Simulation summary

According to CCSD(T)//ωB97X-D3(BJ), the electron-induced loss of a singly charged hydrogen cation from gas-phase CF<sub>3</sub>CH<sub>2</sub>OH leaving neutral OCH<sub>2</sub>CF<sub>3</sub> and 2 free electrons (parent molecule: 2,2,2-trifluoroethanol) has a thermodynamic threshold (T = 0 K) of 18.16 eV.

At the ωB97M-V//ωB97X-D3(BJ) level, the gas-phase dissociative ionization e⁻ + Ir(hfac)(cod) → Ir(hfac) + cod⁺ + 2 e⁻ (cod: 1,5-cyclooctadiene, hfac: hexafluoroacetylacetonato) (remark: not checked against measurements) shows a thermodynamic threshold (T = 0 K) of 13.63 eV.

According to B2GP-PLYP-D3(BJ)//ωB97X-D3(BJ), the reaction Ir(CO)(NO)(g) + e⁻ → Ir(CO)⁻(g) + NO(g) (remark: not checked against measurements) has a thermodynamic threshold (T = 0 K) of 1.53 eV.

At the ωB97M-V//ωB97X-D3(BJ) level, the gas-phase dissociative ionization e⁻ + MoO2Cl(OiPr) → MoO2(OiPr)⁺ + Cl + 2 e⁻ (remark: not checked against measurements) shows a thermodynamic threshold (T = 0 K) of 12.73 eV.

At the CCSD(T)//ωB97X-D3(BJ) level, the gas-phase dissociative ionization e⁻ + AlH3(NHMe2) → AlH2(NHMe2) + H⁺ + 2 e⁻ (remark: not checked against measurements) shows a thermodynamic threshold (T = 0 K) of 17.35 eV.

According to r²SCAN-D4//ωB97X-D3(BJ), the gas-phase dissociative ionization e⁻ + ZrCpH2 → ZrH2 + Cp⁺ + 2 e⁻ (remark: not checked against measurements) has a thermodynamic threshold (T = 0 K) of 12.65 eV.

According to CCSD(T)//ωB97X-D3(BJ), the gas-phase ion-pair formation e⁻ + SiH3CH2SiH2Me → SiH3CH2SiH2⁺ (rearranged) + CH3⁻ + e⁻ (parent molecule: 1,3-disilabutane) (remark: not checked against measurements) has a thermodynamic threshold (T = 0 K) of 10.38 eV.

At the CCSD(T)//ωB97X-D3(BJ) level, the gas-phase dissociative ionization e⁻ + Al(nBu)Cl2 → AlCl2⁺ + nBu + 2 e⁻ (remark: not checked against measurements) shows a thermodynamic threshold (T = 0 K) of 11.26 eV.